Computed values

| compound | case | method | remark | +1/0 trap level above the valence band edge of amorphous InGaZn4O7 [eV] |
|---|---|---|---|---|
| an O vacancy near the interface of amorphous Al2O3 on amorphous InGaZn4O7 | 0.2 Å into the amorphous InGaZn4O7 from interface 2 | r²SCAN | one site in one model; one charge is only metastable; the glass itself may hold the carrier; the same calculation in HSE06 missed its lab check | 1.37 |